Compound; Case; Functional; Remark; Change in adsorption energy from the clean surface (positive if weaker) [eV]
Ru(CH2CHCHCH2)(PhEt) adsorbed on Ru(0001) precovered with 7.5 H per nm²; 1.59 nm² cell, PhEt: ethylbenzene; rev-vdW-DF2; "this method missed its lab check on clean surfaces; a bond is so stretched that an adsorbate may be little more than its pieces"; 0.31